Calculated properties

At the WC level, a (100) surface slab of NiAu2In (film thickness ca. 8 Å, Miller indices {110} in the underlying tetragonal lattice, Sn substitution at the outermost In positions) (remark: doubtful) shows a N(E) within ~0.2 eV of E_F of 0.483 states/eV per atom.